Computed values

CsLiPb2Cl6 (P4/mmm) (at 4.5 GPa) was studied in DFT-LDA, where its calculated Eg equals 1.53 eV.